Task: estimate the r²SCAN result for amorphous Ge50Se25S25 (remark: a learned potential made the glass).
Answer: static relative permittivity 17.6

Task: estimate the r²SCAN result for amorphous Si0.62Al0.22B0.16O1.021N0.526 (remark: a learned potential made the glass).
Answer: static relative permittivity 5.99

Q: What does r²SCAN give for amorphous In50Hf27Si17Ge6 oxide (remark: a learned potential made the glass)?
A: The static relative permittivity is 14.0.

Task: estimate the r²SCAN result for amorphous 55In2O3-45MgO (mol%) (remark: a learned potential made the glass).
Answer: static relative permittivity 13.9

Task: estimate the r²SCAN result for amorphous Si72H20C8 at 2.200 g/cm³ (remark: a learned potential made the glass).
Answer: static relative permittivity 13.6

Task: estimate the r²SCAN result for amorphous 44.9In2O3·34.8SnO2·20.3ZnO (remark: a learned potential made the glass).
Answer: static relative permittivity 15.8

Q: What does r²SCAN give for amorphous Hf0.4Al0.35Zr0.25O0.783N0.695 (remark: a learned potential made the glass)?
A: The static relative permittivity is 19.9.

Task: estimate the r²SCAN result for amorphous 30.2SiO2-11.7Al2O3-58.1TeO2 (mol%) (remark: a learned potential made the glass).
Answer: static relative permittivity 11.6